## triply charged cation [Ir(NH<sub>3</sub>)<sub>6</sub>]³⁺ in water, octahedral, singlet
B3LYP-D4/C-PCM with no outer waters results
distance from the most positive H to its bonded N atom: 1.025 Å
zero-point energy (ZPE): 629.1 kJ mol⁻¹
symmetric Ir–L stretch frequency (harmonic): 518 cm^-1
number of atoms directly bonded to the iridium atom: 6

## C<sub>2</sub>H<sub>6</sub>NO⁻(aq), singlet; ligand, in any protonation state: ethanolamine
B3LYP-D4/C-PCM with no outer waters results
distance from the most positive H to its bonded N atom: 1.023 Å
zero-point energy (ZPE): 220.1 kJ mol⁻¹

## C<sub>4</sub>H<sub>6</sub>NO<sub>4</sub>⁻(aq), singlet, protonated at amine N; ligand, in any protonation state: L-aspartate
B3LYP-D4/C-PCM with no outer waters results
distance from the most positive H to its bonded N atom: 1.026 Å
zero-point energy (ZPE): 292.3 kJ mol⁻¹

## aqueous C6H6N3⁺, singlet, protonated at ring N ×2; ligand, in any protonation state: benzotriazole
B3LYP-D4/C-PCM with no outer waters results
distance from the most positive H to its bonded N atom: 1.024 Å
zero-point energy (ZPE): 315.8 kJ mol⁻¹

## aqueous-phase [Ag(NH<sub>3</sub>)<sub>2</sub>]+, linear, singlet
B3LYP-D4/C-PCM with no outer waters results
distance from the most positive H to its bonded N atom: 1.024 Å
zero-point energy (ZPE): 199.5 kJ mol⁻¹
symmetric Ag–L stretch frequency (harmonic): 366 cm^-1
number of atoms directly bonded to the silver atom: 2

## C<sub>2</sub>H<sub>3</sub>N<sub>4</sub>⁻(aq), singlet; ligand, in any protonation state: 3-amino-1,2,4-triazole
B3LYP-D4/C-PCM with no outer waters results
distance from the most positive H to its bonded N atom: 1.018 Å
zero-point energy (ZPE): 166.2 kJ mol⁻¹

## aqueous CH2N4, singlet, protonated at ring N; ligand, in any protonation state: tetrazolate
B3LYP-D4/C-PCM with no outer waters results
distance from the most positive H to its bonded N atom: 1.022 Å
zero-point energy (ZPE): 123.2 kJ mol⁻¹

## CH<sub>3</sub>N<sub>5</sub> in water, singlet, protonated at ring N; ligand, in any protonation state: 5-aminotetrazolate
B3LYP-D4/C-PCM with no outer waters results
distance from the most positive H to its bonded N atom: 1.020 Å
zero-point energy (ZPE): 166.1 kJ mol⁻¹

## aqueous C2H4NO2⁻, singlet; ligand, in any protonation state: glycinate
B3LYP-D4/C-PCM with no outer waters results
distance from the most positive H to its bonded N atom: 1.021 Å
zero-point energy (ZPE): 174.2 kJ mol⁻¹

## [Zn(NH<sub>3</sub>)<sub>6</sub>]²⁺(aq), octahedral, singlet
B3LYP-D4/C-PCM with no outer waters results
distance from the most positive H to its bonded N atom: 1.023 Å
zero-point energy (ZPE): 591.3 kJ mol⁻¹
symmetric Zn–L stretch frequency (harmonic): 342 cm^-1
number of atoms directly bonded to the zinc atom: 6

## [Hg(NH<sub>3</sub>)<sub>5</sub>]²⁺(aq), trigonal bipyramidal, singlet
B3LYP-D4/C-PCM with no outer waters results
distance from the most positive H to its bonded N atom: 1.023 Å
zero-point energy (ZPE): 488.6 kJ mol⁻¹
symmetric Hg–L stretch frequency (harmonic): 330 cm^-1
number of atoms directly bonded to the mercury atom: 5

## C<sub>6</sub>H<sub>18</sub>N<sub>4</sub> in water, singlet; ligand, in any protonation state: triethylenetetramine
B3LYP-D4/C-PCM with no outer waters results
distance from the most positive H to its bonded N atom: 1.020 Å
zero-point energy (ZPE): 678.5 kJ mol⁻¹

## aqueous C6H20N4²⁺, singlet, protonated at amine N ×2; ligand, in any protonation state: triethylenetetramine
B3LYP-D4/C-PCM with no outer waters results
distance from the most positive H to its bonded N atom: 1.027 Å
zero-point energy (ZPE): 761.0 kJ mol⁻¹

## aqueous C2H5NO2, singlet, protonated at amine N; ligand, in any protonation state: glycinate
B3LYP-D4/C-PCM with no outer waters results
distance from the most positive H to its bonded N atom: 1.029 Å
zero-point energy (ZPE): 213.5 kJ mol⁻¹

## aqueous [Ag(C3H4N2)(OH)], linear, singlet, ligand bound by 1 ring N, protonated at ring N; ligand, in any protonation state: pyrazole
B3LYP-D4/C-PCM with no outer waters results
distance from the most positive H to its bonded N atom: 1.018 Å
zero-point energy (ZPE): 222.2 kJ mol⁻¹
number of atoms directly bonded to the silver atom: 2

## aqueous [Au(CH4N2S)2]⁺, linear, singlet, ligand bound by 2 S; ligand, in any protonation state: thiourea
B3LYP-D4/C-PCM with no outer waters results
distance from the most positive H to its bonded N atom: 1.016 Å
zero-point energy (ZPE): 326.5 kJ mol⁻¹
number of atoms directly bonded to the gold atom: 2

## C<sub>3</sub>H<sub>5</sub>N<sub>2</sub>⁺ in water, singlet, protonated at ring N ×2; ligand, in any protonation state: imidazole
B3LYP-D4/C-PCM with no outer waters results
distance from the most positive H to its bonded N atom: 1.021 Å
zero-point energy (ZPE): 222.3 kJ mol⁻¹

## aqueous-phase [Cu(NH<sub>3</sub>)<sub>4</sub>]+, tetrahedral, singlet
B3LYP-D4/C-PCM with no outer waters results
distance from the most positive H to its bonded N atom: 1.023 Å
zero-point energy (ZPE): 387.8 kJ mol⁻¹
symmetric Cu–L stretch frequency (harmonic): 300 cm^-1
number of atoms directly bonded to the copper atom: 4

## [Hg(NH<sub>3</sub>)<sub>6</sub>]²⁺(aq), octahedral, singlet
B3LYP-D4/C-PCM with no outer waters results
distance from the most positive H to its bonded N atom: 1.022 Å
zero-point energy (ZPE): 579.0 kJ mol⁻¹
symmetric Hg–L stretch frequency (harmonic): 305 cm^-1
number of atoms directly bonded to the mercury atom: 6